Calculations on Se_Si at the perfect screw dislocation in Si (Fd-3m, No. 227) (Burgers vector 1/2⟨110⟩, line along ⟨110⟩, core structure: glide set, reconstructed with a double period, one defect per 15.4 Å of line) with HSE06 on r2SCAN geometries (remark: the same calculation in r2SCAN missed its lab check; the clean core has a lower form, which was corrected for) yield a binding energy to the dislocation (positive if they attract, charge +1) of 1.04 eV and a binding energy to the dislocation (positive if they attract, charge 0) of 1.35 eV.

Calculations on an yttrium atom occupying a hafnium lattice site next to a tantalum atom occupying a hafnium lattice site in HfO2 (Pca21, No. 29) (charge +1, spin 1/2, about C1 symmetry, nucleus: Hf with 7 O at 2.05 to 2.21 Å, 2.15 Å from the atom with the most spin) with HSE06 (remark: the electron may be partly the host's own) yield a net spin on the atom (in its Voronoi cell) of -0.018 electrons, a net s spin on the atom (in its PAW sphere) of -0.001 electrons, a net p spin on the atom (in its PAW sphere) of -0.001 electrons and a net d spin on the atom (in its PAW sphere) of -0.018 electrons.

With PBEsol on rescaled r2SCAN geometries, we obtain for the bound I–vacancy pair, with the vacancy on the Ti site, in TiSi2 (Fddd, No. 70) (4 Ti and 10 Si neighbouring I, after migration of one Si from its own sublattice to that of Ti) (remark: not checked against measurements; the small cell strains the interstitial, raising its energy) a binding energy of interstitial I to the vacancy (positive if they attract, without zero-point energy) of 2.80 eV and a binding energy of interstitial I to the vacancy (positive if they attract, with zero-point energy from r2SCAN) of 2.80 eV.

Calculations on SiH4 adsorbed on Co/Si-terminated CoSi(100) precovered with 1.3 iPr-amd per nm² (1.56 nm² cell, iPr-amd: N,N'-diisopropylacetamidinate) with RPBE//rev-vdW-DF2 (remark: the same calculation in rev-vdW-DF2 missed its lab check on clean surfaces; it may split as it lands) yield an adsorption energy (negative if bound) of -0.27 eV.

Calculations on OH⁻ attack on cluster-modeled low-k organosilicate (Si(OH)3-CH3) in water with Si-C bond rupture (2 additional explicit water molecules, 1 M etchant, associative mechanism) with ωB97M-V/C-PCM//B3LYP-D4 (remark: this method missed its lab check) yield a Gibbs energy of the reactant complex relative to the separated reactants (25 °C) of -16.4 kJ/mol, a Gibbs energy of the first transition state relative to the separated reactants (Si-O forms, 25 °C) of 30.3 kJ/mol, a Gibbs energy of the intermediate relative to the separated reactants (adduct, 25 °C) of 19.6 kJ/mol, a Gibbs energy of the second transition state relative to the separated reactants (Si-C breaks and H transfer, 25 °C) of 100.1 kJ/mol and a Gibbs energy of the product complex relative to the separated reactants (25 °C) of -102.9 kJ/mol.

Calculations on a 3-atom Bi cluster on bare GaN(10-10) (lowest form found, unreacted with the surface) with r2SCAN+rVV10 (remark: this method missed its lab check) yield a binding energy per atom against isolated adatoms (positive if bound) of 0.59 eV, an energy to detach one atom as an isolated adatom of 0.44 eV and a binding energy per atom against free atoms (positive if bound) of 2.68 eV.

Calculations on interstitial hydrogen next to a gallium atom occupying a tin lattice site in rutile SnO2 (P42/mnm, No. 136) (charge 0, Cs symmetry, local vibrational mode: the 3rd highest of 4, a bend or wag of H across its bond to O) with HSE06 at r2SCAN's lattice yield a harmonic wavenumber of 881 cm-1.

With harmonic transition-state theory on r2SCAN+rVV10//rev-vdW-DF2, we obtain for the dissociation of adsorbed RhF6 into adsorbed RhF5 and F on Al-precovered Rh(111) (11.9 Al atoms per nm²) (in-plane cell area 1.01 nm²) (remark: the same calculation in rev-vdW-DF2 missed its lab check on clean surfaces' barriers; the search may have missed a lower arrangement of the layer; the slab's lower magnetic state isn't used; may be too fast, as any rise to the separated fragments isn't counted; further bonds break past the saddle) a log10 of the reaction probability per collision from the gas (300 °C) of 0.0.

With rev-vdW-DF2, we obtain for chlorine interstitial in the subsurface region of Mo(111) (1.9 Cl atoms/nm², lowest-energy site 2.15–4.3 Å below the surface) a vibrational frequency of Cl in the fixed host (lowest of three modes) of 291 cm⁻¹, a vibrational frequency of Cl in the fixed host (middle of three modes) of 411 cm⁻¹ and a vibrational frequency of Cl in the fixed host (highest of three modes) of 486 cm⁻¹.

With r2SCAN+rVV10, we obtain for the ligand transfer F* + Al(C2H5)3 → C2H5* + AlF(C2H5)2, which hands C2H5 to a top Si atom (originally bonded to 3 O and 1 F) on α-cristobalite SiO2(101) with 4.9 F per nm² (1.63 nm² cell) a C-Si distance at the transition state (a bond that the reaction forms) of 2.46 Å, a Al-F distance at the transition state (a bond that the reaction forms) of 1.90 Å, a Al-C distance at the transition state (a bond that the reaction breaks) of 2.06 Å, a F-Si distance at the transition state (a bond that the reaction breaks) of 1.69 Å and a lower bound on the transition state's imaginary frequency of 152 cm-1.

Calculations on F on O's site next to Li on Ga's site in beta-Ga2O3 (C2/m) (charge +2, spin 3/2, on the Ga site with 4 O at a mean 1.84 Å and the O site with 4 Ga at a mean 2.01 Å, about Cs symmetry, nucleus: Li with 1 F at 1.79 Å and 3 O at 1.88 to 1.89 Å, part of the defect, 1.88 Å from the atom with the most spin) with r2SCAN on HSE06 geometries (remark: the ground state is unsure) yield an isotropic ⁷Li hyperfine coupling a of -3.45 MHz, an axial ⁷Li hyperfine coupling b (A∥ = a + 2b) of -0.77 MHz, a quadrupole coupling eQVzz/h of ⁷Li of -0.07 MHz and a net spin on the atom (in its Voronoi cell) of -0.009 electrons.

With PBEsol, we obtain for random substitution of aluminum by nickel in Al3Sc (Pm-3m, No. 221) (Al-site fraction 4%, overall site fraction 2.9/100) a density of 3.22 g/cm³ and a volume change from the perfect crystal with as many sites (uncertain by 0.5 points or more) of -1.4 %.

With PBEsol on HSE06 geometries, we obtain for interstitial hydrogen next to a tungsten atom occupying a hafnium lattice site in HfZrO4 (Pc, No. 7) (polar orthorhombic phase, Hf and Zr in alternate (001) planes, charge +1, spin 1, about C1 symmetry, nucleus: Hf with 7 O at 2.04 to 2.26 Å, 3.48 Å from the atom with the most spin) (remark: hardly checked against measurements for such a metal; the isotropic part lacks core polarization) an isotropic ¹⁷⁷Hf hyperfine coupling a of 7.16 MHz and an axial ¹⁷⁷Hf hyperfine coupling b (A∥ = a + 2b) of 0.39 MHz.

Calculations on one impact of a neutral 35 eV Ar atom on rearranged form of amorphous Si3N4 with F and NH (incident along the normal, aimed at a point 0.1 Å from the highest Si atom, on a line that passes 0.69 Å from F 0.6 Å above the top and 0.10 Å from Si 0.8 Å below the top, slab at 0 K, at the moment of the greatest force on the projectile) with RPBE on r2SCAN geometries (remark: not checked against measurements; one trajectory, not a mean; a learned potential made the glass) yield a potential energy (relative to the slab at rest and the projectile far away) of 10.89 eV.

Calculations on an iridium atom occupying a gallium lattice site in zinc-blende GaP (spin magnetic moments of 1 and 0 μB in charge states +1 and 0, respectively) with HSE06 (remark: the spin is unsure; such values missed their lab check) yield an emission width at 0 K (electron capture at charge +1) of 0.11 eV and an emission width at 0 K (hole capture at charge 0) of 0.15 eV.

Calculations on a Zn atom (neighbours O at 1.91, 1.91 and 2.15 Å; nearest metal Ga at 2.78 Å; 1.67 Å from the defect) at an O vacancy holding one H (charge 0; as H on metal; the missing O was bonded to 1 In, 1 Ga and 1 Zn; nearest metals Zn at 1.7 Å, Ga at 1.8 Å, In at 2.3 Å, Zn at 3.4 Å and Zn at 3.5 Å) in a-In–Ga–Zn–O with cation ratio In:Ga:Zn = 5:1:6 with r2SCAN (remark: a learned potential made the glass; it may ionize in a larger cell; this form is never the stable one in HSE06) yield a net s spin on the atom (in its PAW sphere) of 0.027 electrons, a net p spin on the atom (in its PAW sphere) of 0.041 electrons and a net d spin on the atom (in its PAW sphere) of 0.018 electrons.

Calculations on an In atom (bonded to 6 O; 3.79 Å from the defect) at an O vacancy holding one H (charge -1; as H on metal; the missing O was bonded to 1 In, 1 Ga and 2 Zn; nearest metals Zn at 1.6 Å, Ga at 1.7 Å, Zn at 2.0 Å, In at 2.6 Å and Zn at 3.2 Å) in a-In–Ga–Zn–O with cation ratio In:Ga:Zn = 4:2:3 with r2SCAN (remark: not checked against measurements; a learned potential made the glass; it may ionize in a larger cell; metals trap two of the electrons, and in HSE06 such forms are almost never as stable as charge +1; without the cell's charged background, about 0.2 eV higher per unit of positive charge; with the core hole its sign may differ) yield an initial-state In 1s binding-energy shift (relative to its element's mean in the defect-free film) of -0.10 eV and an initial-state In 1s binding-energy shift (relative to the same atom without the defect) of 0.09 eV.

Calculations on the etch step (*Ge)2(*GeH)Si(OH) + HF(g) + H2O(g) → (*Ge)(*GeH)SiF(OH) + *GeH + H2O(g) (HF breaking the Si-Ge back bond, with H2O as the proton's relay) on slab of Si0.5Ge0.5(100) with OH and H bonded to the Si and Ge atoms of each dimer, respectively, on alternating sides of the row (cleavage of the 2.39 Å bond of the Si initially coordinated by O at 1.66 Å and Ge at 2.39, 2.39 and 2.46 Å, cell area 1.22 nm²) with HSE06-D3(BJ)//r2SCAN+rVV10 with a ωB97M-V cluster correction (remark: not checked against measurements; a better way to the gas may need less; one random arrangement of the alloy) yield a desorption energy of the gaseous product of 0.56 eV.

With r2SCAN, we obtain for an In atom (neighbours O at 2.04, 2.13, 2.13, 2.17 and 2.17 Å; nearest metal Zn at 3.01 Å; 4.26 Å from the defect) at an O vacancy with one H 2.6 Å away (charge 0; as H on metal; the missing O was bonded to 1 Ga and 3 Zn; the metals nearest to the vacant site are Ga at 2.0 Å, Zn at 2.3 Å, Zn at 2.6 Å, Zn at 2.8 Å and Zn at 3.3 Å) in low-density a-InGaZnO4 (ρ = 5.53 g/cm³) (remark: a learned potential made the glass; the structure isn't a minimum in HSE06; it may ionize in a larger cell; this form is never the stable one in HSE06) a net s spin on the atom (in its PAW sphere) of 0.009 electrons, a net p spin on the atom (in its PAW sphere) of 0.002 electrons and a net d spin on the atom (in its PAW sphere) of 0.000 electrons.

Calculations on a single Sn adatom at an A step (with a square microfacet) of Re(0001) with PBEsol (remark: the same calculation in r2SCAN+rVV10 missed its lab check on metal adatoms) yield an adsorption energy at the step's foot, from the free atom (negative if bound) of -5.536 eV.

With harmonic transition-state theory on r2SCAN+rVV10//rev-vdW-DF2, we obtain for the reaction SiH2N(C(CH3)(NCH3))(CH3)* → SiHN(C(CH3)(NCH3))(CH3)* + H* on Ni/Si-terminated NiSi(010) (axes b < a < c) (remark: the same calculation in rev-vdW-DF2 missed its lab check on barriers; the surface itself rearranges; the saddle is mainly another motion than the bond's breaking) a log10 of the forward rate constant in s⁻¹ (200 °C) of 12.2, a log10 of the forward rate constant in s⁻¹ (300 °C) of 12.4, a log10 of the forward rate constant in s⁻¹ (400 °C) of 12.5 and a log10 of the backward rate constant in s⁻¹ (300 °C, per site at unit coverages) of 9.0.

Calculations on interstitial aluminum in cubic BAs (F-43m, No. 216) (net charge +1 e) with HSE06 (partly with r2SCAN force constants) + T-matrix (remark: not checked against measurements; rough, as its electronic state depends on the k-points; the force constants are rough) yield a lowest resonant phonon-scattering frequency (sharp or broad, from the scattering phase shifts) of 6.2 THz.

Calculations on Si-N bond scission by aqueous H3PO4 in SiF3-NHSi(OH)3 (a model cluster for Si3N4) (3 additional explicit water molecules, 1 M etchant, associative mechanism) with PBE0-D3(BJ)/SMD//B3LYP-D4 (remark: this method missed its lab check; another path, with a much lower barrier, may be taken instead; ωB97M-V's Si-N barriers are far below those from measured etch rates) yield a Gibbs energy barrier at 25 °C (largest rise from the reactants or any minimum reached first) of 30.3 kJ/mol and a log10 of the Eyring rate per bond in s⁻¹ (25 °C, 1 mol/L of etchant) of 7.5.

With a collision-limit estimate on ωB97M(2)//PBE0-D3(BJ), we obtain for the gas-phase reaction Cr(CO)5(PF3) → Cr(CO)5 + PF3 (remark: not checked against measurements) a log10 of an upper bound on the high-pressure rate constant in s⁻¹ (200 °C) of -1.7, a log10 of an upper bound on the high-pressure rate constant in s⁻¹ (300 °C) of 1.9 and a log10 of an upper bound on the high-pressure rate constant in s⁻¹ (400 °C) of 4.4.

Calculations on SiF3N(CH3)2 on the Si-terminated (110) surface of Mo5Si3 with RPBE//rev-vdW-DF2 (remark: the same calculation in rev-vdW-DF2 missed its lab check) yield an adsorption energy (negative if bound) of 0.22 eV and a formation energy (against CH4(g), NH3(g), SiH4(g), HF(g) and H2(g)) of -1.43 eV.

Calculations on OH on the pristine SrO-terminated (001) surface of tetragonal SrTiO3 (not dissociated, surface concentration 0.83E14 cm-2) with RPBE-D3//r2SCAN+rVV10 (remark: not checked against measurements; the real surface's reconstruction is left out) yield an adsorption energy (negative if bound) of -1.86 eV.

With binary-encounter-Bethe (BEB) theory on Hartree-Fock orbitals with an ωB97M-V threshold, we obtain for gaseous BaBr (name: barium monobromide) (remark: this method missed its lab check; too low, as an outer core shell is left out) a peak total electron-impact ionization cross section of 11.3 Å².

Calculations on WI2(ads) → WI(ads) + I(ads) on the W(110) surface with rev-vdW-DF2 (remark: the barrier may be too low, as DFT didn't follow the whole path) yield a W-I distance in the transition state (breaking bond) of 4.18 Å, a magnitude of the transition state's imaginary frequency (rigid slab) of 38 cm-1 and a net Bader charge on the adsorbate in the transition state of -0.91 e.

With transition-state theory on ωB97M-V//r2SCAN+rVV10, we obtain for the reaction Co(CO)3(NO) → Co(CO)2(NO)* + CO (neutral ligand's displacement) on hydroxyl-terminated α-Al2O3(0001), 15.3 bridging OH per nm² (A = 1.37 nm² per surface cell) (remark: not checked against measurements; its electronic state is in doubt) a log10 of the rate of crossing the barrier in s⁻¹ (from the gas at 1 Torr, per free site, 100 °C) of -8.1, a log10 of the rate of crossing the barrier in s⁻¹ (from the gas at 1 Torr, per free site, 200 °C) of -6.0, a log10 of the rate of crossing the barrier in s⁻¹ (from the gas at 1 Torr, per free site, 300 °C) of -4.6, a log10 of the rate of crossing the barrier in s⁻¹ (from the gas at 1 Torr, per free site, 400 °C) of -3.6, a log10 of the rate constant of crossing the barrier in s⁻¹ (from the adsorbed state, 100 °C) of -2.3 and a log10 of the rate constant of crossing the barrier in s⁻¹ (from the adsorbed state, 200 °C) of 1.0.

With r2SCAN+rVV10, we obtain for BF3 on clean GaAs(110) (not dissociated, surface concentration 0.74E14 cm-2) a shortest bond from adsorbate B to surface As of 2.32 Å and a largest change in B-F bond length on adsorption of 0.071 Å.

Calculations on an O atom (neighbours Ga at 1.84 Å (which has 4 O), In at 2.06 Å (6 O), Zn at 2.07 Å (5 O)) in a-In–Ga–Zn–O with cation ratio In:Ga:Zn = 2:3:1 (quenched structure 5 without defects, reorganized into a lower-energy form, spectrum broadened by 1 eV, energy scale aligned using the measured ZnO peak) with LAK with a full core hole on r2SCAN geometries (remark: such values missed their lab check; a learned potential made the glass) yield an onset of the O K-edge absorption (where the cross-section reaches 0.25 Mb) of 531.83 eV, a centroid of the O K-edge absorption (over 528 to 548 eV) of 538.73 eV, a peak energy of the O K-edge absorption (1st of 4 peaks) of 534.0 eV, a peak energy of the O K-edge absorption (2nd of 4 peaks) of 537.2 eV, a peak energy of the O K-edge absorption (3rd of 4 peaks) of 544.6 eV and a peak energy of the O K-edge absorption (4th of 4 peaks) of 546.9 eV.

With HSE06 ΔSCF on r2SCAN geometries, we obtain for interstitial hydrogen next to a beryllium atom occupying an indium lattice site in cubic InP (F-43m, No. 216) (charge 0, atom: P with 1 H at 1.42 Å and 3 In at 2.57 Å, 1.4 Å from the defect) (remark: such values missed their lab check, which had only other elements; one k-point can split like atoms by about 0.3 eV) a core-level P 2p binding-energy shift (relative to the perfect crystal) of 0.60 eV.